Computed values

Cr6AlSi (chromium aluminum silicide) [P4/mmm]; PET-OMat-S (machine-learned potential); lowest optical phonon frequency at Γ (imaginary shown as negative): 166.4 cm-1
CsMgI3 (cesium magnesium iodide) [P63/mmc]; DFT-PBEsol; lowest optical phonon frequency at Γ (imaginary shown as negative): 16.63 cm-1
Zr-Au-Cu compound Zr4AuCu [Cmmm]; MACE-MPA-0 (machine-learned potential); lowest optical phonon frequency at Γ (imaginary shown as negative): 41.44 cm-1
Pd-Au-Sn compound PdAu4Sn [C2/m], (010)-plane biaxial strain: +2.25%, cell clamped out of plane; DFT-HSE06; lowest optical phonon frequency at Γ (imaginary shown as negative): 33.46 cm-1
AsCu3Te4 [I-42m]; DFT-r2SCAN (remark: metallic, and in good metals electrons carry most of the heat; the lattice part leaves out scattering by electrons, so may be too high); lowest optical phonon frequency at Γ (imaginary shown as negative): 56.99 cm-1; directionally averaged lattice thermal conductivity κL at 300 K: 6.330 W/m·K; in-plane (⊥ c) lattice thermal conductivity at 300 K: 6.696 W/m·K; lattice thermal conductivity parallel to c (300 K): 5.597 W/m·K; mean phonon thermal conductivity κph at 300 K, excluding phonon-isotope scattering: 6.433 W/m·K [experiment: AsCu3Te4 (phase not stated): thermal conductivity = 5.9 W/(m K) (300 K)]
Ir2Rh2Cu [Cm], at 20 GPa; DFT-HSE06; lowest optical phonon frequency at Γ (imaginary shown as negative): 166.2 cm-1
Cu2Se2SiTe2Zn [C2]; PET-OMat-S (machine-learned potential); lowest optical phonon frequency at Γ (imaginary shown as negative): 53.62 cm-1
pseudocubic CdIn2Se4; DFT-PBEsol; lowest optical phonon frequency at Γ (imaginary shown as negative): 49.90 cm-1
La-Ir-Zn compound LaIrZn [P-6m2], ε_[1-100] = +1.6%, uniaxial; DFT-PBEsol; lowest optical phonon frequency at Γ (imaginary shown as negative): 70.05 cm-1
AlGa3NP3 [Amm2]; DFT-PBEsol; lowest optical phonon frequency at Γ (imaginary shown as negative): 72.24 cm-1
As7Ga8P [R3m]; DFT-PBEsol; lowest optical phonon frequency at Γ (imaginary shown as negative): 31.54 cm-1; directionally averaged lattice thermal conductivity κL at 300 K: 27.52 W/m·K; in-plane (⊥ c) lattice thermal conductivity at 300 K: 29.46 W/m·K; lattice thermal conductivity parallel to c (300 K): 23.64 W/m·K; mean phonon thermal conductivity κph at 300 K, excluding phonon-isotope scattering: 27.98 W/m·K
Zn4SSe3 [P3m1], -1% biaxial strain in the (0001) plane; DFT-r2SCAN; lowest optical phonon frequency at Γ (imaginary shown as negative): 44.47 cm-1; mean high-frequency relative permittivity: 6.070; zero-frequency electronic refractive index (directional average): 2.464
Mg4SeTe3 [R3m], -0.8% biaxial strain parallel to (0001); DFT-PBEsol; lowest optical phonon frequency at Γ (imaginary shown as negative): 28.16 cm-1; mean high-frequency relative permittivity: 5.470; zero-frequency electronic refractive index (directional average): 2.339; birefringence (ne − no): 0.003
Zr3TiO8 (zirconium titanium oxide) [P-43m], (001)-plane biaxial strain: +1.6%, cell clamped out of plane; DFT-PBEsol; lowest optical phonon frequency at Γ (imaginary shown as negative): 116.5 cm-1; mean high-frequency relative permittivity: 5.854; zero-frequency electronic refractive index (directional average): 2.419; birefringence (ne − no): 0.005
In4NSb3 [Pmm2]; DFT-PBEsol; lowest optical phonon frequency at Γ (imaginary shown as negative): 32.20 cm-1
HfPd2 [P6/mmm]; DFT-PBEsol; lowest optical phonon frequency at Γ (imaginary shown as negative): -64.94 cm-1